Computed values

## Ba2 Cu1 O3 Sc1 Te1 [P4/nmm]
HSE06+D3 results
V/N: 18.2 Å3/atom

## O8 Rh4 Zn1 [F-43m], ISPIN = 1
HSE results
calculated smallest valence-to-conduction band separation at the same k-point: 0.73 eV
ρ_calc: 6.47 g/cm^3